MACE-MPA-0 (machine-learned potential) gives LaPdSn (F4̄3m) (remark: without LO-TO splitting) a maximum zone-center phonon frequency (no LO-TO splitting) of 111 cm^-1. PET-OMat-S+D3(BJ) (machine-learned potential) gives BaBeS₂ (P3m1) a volume of 25 Å³/atom. PET-OMAD-S (machine-learned potential) predicts that PbZnSSe (P6̄m2) (remark: doubtful: it includes the strain energy of another functional's geometry) has an E_f of -0.3 eV atom⁻¹. GGA-PBE gives InAlO₃ (R3c) (with the lattice vectors of ScAlO₃) a computed lowest direct band-gap energy E_dir of 2.491 eV. GGA-PBEsol predicts that La₄YLuO₉ (Cm) (biaxially strained by +1% in the (100) plane, cell otherwise fixed) has a CBM effective mass of 1.31 m0. GGA-PBE predicts that orthorhombic BaPbO₃ (biaxially strained by +2.4% in the (001) plane, cell otherwise fixed) has an average nearest-neighbor distance of 2.346 Å, a minimum first-shell distance around O of 2.242 Å and a longest O bond length in the first coordination shell of 2.263 Å. vdW-DF-cx predicts that CdZnSe2 (R3m) (+1% biaxial strain in the (0001) plane) has a volume of 26 Å³/atom. GGA-PBE gives Y2Mn12GaGe11 (P6mm) a volume of 15 Å³/atom. HSE06@PBE gives Mg₂ZnO₃ (P3̄m1) (under biaxial strain of +1% in the (0001) plane) a computed lowest direct band-gap energy E_dir of 5.302 eV. GGA-PBE predicts that In5AlSb6 (Cm) (-0.75% uniaxial strain along [010]) has a longest Sb bond length in the first coordination shell of 2.905 Å and an average Poisson strain of 0.206 %. GGA-PBE predicts that an ultrathin sheet of Bi₂Se₃ (isotropic in-plane strain of +1%) has an electron affinity (EA) of 5.2 eV. SevenNet-l3i5 (machine-learned potential) predicts that In₂Ga₃N₅ (C2) has a B0 of 152 GPa.